| compound | space group | functional | volume [Å³/atom] |
|---|---|---|---|
| ordered CsLiCdTe1.5Se0.5 | C2 | PET-OMAD-S (machine-learned potential) | 31.3 |